DFT results

- Al(CH3)3 adsorbed on Al-terminated RuAl(100) precovered with 1.9 dmbd per nm², 1.61 nm² cell, dmbd: 2,3-dimethylbutadiene: rev-vdW-DF2 shortest Al_ads–Al_surf distance 2.59 Å, d(Al_ads–Ru_surf), shortest 2.69 Å, d(C_ads–Al_surf), shortest 2.23 Å, max. Al-C bond length (adsorbate) 2.14 Å
- amorphous gallium-zinc oxide (2:1 Ga:Zn), O atom (bonded to 2 Ga and 1 Zn; 2.59 Å from the defect) at interstitial H (charge -1; as H on metal; nearest metals Ga at 1.6 Å, Zn at 2.1 Å, Ga at 2.3 Å, Ga at 2.9 Å and Ga at 3.1 Å): HSE06 on r2SCAN geometries (remark: such values missed their lab check; a learned potential made the glass; usually not the lowest form at this charge; includes a lasting rearrangement of the glass) ¹⁷O quadrupole coupling constant (C_Q) 3.49 MHz
- V_Ga near the interface of SiO₂ with the (11̄00) face of GaN, 6.2 Å into the GaN from interface 2, site bonded to 4 N: HISS (remark: one site in one model; shallow levels aren't counted; the defect moves or rebonds away from this site; a broken-symmetry spin state) stable charge state q at EF = EV (GaN) 3 e, q (EF at GaN CBM) -3 e
- cleavage of one Mo–N(CH₃)₂ bond in adsorbed Mo((CH₃)₃CN)2(N(CH₃)₂)2 to give Mo((CH₃)₃CN)2(N(CH₃)₂)* + N(CH₃)₂* on the Mo(321) slab precovered by 9.0 NH species per nm², supercell area of 1.67 nm²: RPBE//rev-vdW-DF2 (remark: the layer rearranges into a higher form than its reference, and a lower one may exist; the search may have missed a lower arrangement of the layer) difference in gas-referenced transition-state energy between the covered and clean surfaces (covered − clean) 1.51 eV
- monoclinic ZrO2 in P21/c, Sc on Zr's site next to Sc on Zr's site, charge 0, atom: Sc with 7 O at 2.08 to 2.31 Å, part of the defect: r²SCAN ground-state q_Bader(Sc) 2.11 e
- titanium disilicide (TiSi₂) in Cmcm, zirconium at the titanium position (Zr_Ti), chemical-potential range limited by precipitation of the pure elements or by vacancies forming spontaneously, without other compounds as competing phases: optB86b-vdW on r2SCAN geometries (remark: not checked against measurements) solution energy of Zr under Ti-rich conditions, relative to bulk Zr -0.01 eV, solution energy of Zr under Si-rich conditions, relative to bulk Zr -1.71 eV
- the reaction (CH3)3CNH2* → CH3C(CH2)(CH3)NH2* + H* on Ru(0001) precovered with 1.9 (Cp) per nm², 1.59 nm² cell: harmonic transition-state theory on optB88-vdW//rev-vdW-DF2 (remark: the same calculation in rev-vdW-DF2 missed its lab check on clean surfaces' barriers; any barrier to entering the layer is left out; may be too fast, as any rise to the separated fragments isn't counted) log10(reaction probability per collision from the gas) at 300 °C, site blocking by the layer ignored -1.0
- alpha-alumina in R3̄c, calcium at the aluminum position (Ca_Al), charge 0, spin 1/2, about C1 symmetry, nucleus: O with 4 Al at 1.87 to 2.15 Å and 1 O at 2.12 Å, 2.12 Å from the atom with the most spin: DD-PBE0 on HSE06 geometries isotropic ¹⁷O HFCC -67.2 MHz, uniaxial hyperfine constant b of the oxygen-17 nucleus (A∥ = a + 2b) -77.7 MHz, quadrupolar coupling constant χ of oxygen-17 -8.12 MHz, local spin population from Voronoi analysis 0.468 electrons
- amorphous multicomponent oxide with In, Ga and Zn cations in a mole ratio of 1:3:2, O atom (bonded to 3 Ga at 1.80 to 2.10 Å), defect-free quenched configuration #6: r²SCAN (remark: such values missed their lab check; a learned potential made the glass) ¹⁷O quadrupole coupling constant (C_Q) 5.52 MHz, quadrupole asymmetry parameter η 0.58
- pristine rutile GeO₂(110), etch step CHF3(g) → CHF2 (on 1 O) + F (on 1 Ge) (CHF3 breaking its C-F bond), cell area 1.07 nm²: rev-vdW-DF2//r2SCAN+rVV10 (remark: not checked against measurements; a lower path may exist; sensitive to the slab's thickness) E_act (adsorbed reactants → TS) 1.15 eV, transition-state energy relative to the separated reactants 0.66 eV, reverse barrier height 2.06 eV, ΔE‡_overall (maximum of Ej − Ei with state j after state i) 1.15 eV
- Ti-O bond breaking by HF(aq) plus H₃O⁺(aq) in TiO₂ modeled as a Ti(OH)₂F-OTi(OH)₃ cluster, extra explicit H2O: 3, etchant: 1 mol/L, preassociated, pathway: metal binds incoming ligand first: ωB97M-V/C-PCM//B3LYP-D4 (remark: this method missed its lab check; the change with temperature is unreliable; the metal has fewer neighbors than in many solids, so may react far more easily than its film; the metal may hold too few waters; ωB97M-V's barriers on metals are below measured ones; forms with a further bridge, which can be much lower, were left out) log10 of the per-bond transition state theory rate in s⁻¹ at 80 °C with 1 M preformed etchant complex 1.6
- hydroxylated rutile SnO₂(110) with 4.7 terminal and 4.7 bridging OH per nm², surface O atom (bonded to H and Sn, and to In of the adsorbate; donating an H bond to O; 0.1 Å above the adsorbate-free surface's top heavy atom) beside the adsorbed product of the step O-InMe2* + H2O → O-InMe(OH)* + CH4 (earlier: InMe3 binds at O-H and loses Me as CH4), θ = 0.78 nm⁻²: r2SCAN on r2SCAN+rVV10 geometries (remark: the product may have lower forms) ground-state partial charge on O from Bader analysis -1.27 e, Bader charge of O with the core hole (hole charge included) -0.82 e